Calculated properties

MoNi3 (space group Pmmn), averaged over orientations, single crystal with fully diffuse surfaces, with the a axis shorter than b
functional: r²SCAN + a Boltzmann size-effect model
remark: not checked against measurements; its bulk resistivity comes from a calculation that missed its lab check
thin-film resistivity at 295 K (5 nm thick): 59.3 μΩ cm
thin-film resistivity at 295 K (10 nm thick): 47.9 μΩ cm
thin-film resistivity at 295 K (20 nm thick): 42.3 μΩ cm
thin-film resistivity at 295 K (50 nm thick): 39.1 μΩ cm